When V_O defect in the interface region of a-SiO2 on a-InGaZnO4 (interface 2, depth 1.5 Å into a-SiO2, 2 silicon neighbors) is calculated with DFT (r2SCAN) (remark: one site in one model; one charge is only metastable; includes a wider rearrangement of the stack; the carrier is trapped on other atoms nearby; a lower state of another sort isn't counted; not converged with the cell's size; the same calculation in HSE06 missed its lab check), the ε(+2/0) − E_VBM, a-InGaZnO4 is 2.93 eV and the ε(+1/0) − E_VBM, a-InGaZnO4 is 2.01 eV.
We ran TASK on Cu replacing Ga, plus added H, near the interface of an amorphous Al2O3 layer on amorphous InGaZnO4 (distance from interface 1 into the amorphous InGaZnO4: 1.9 Å) (remark: one site in one model; the glass itself may hold the carrier; the same calculation in HSE06 missed its lab check) and found that its ε(0/-1) − E_VBM, a-InGaZnO4 is 2.05 eV.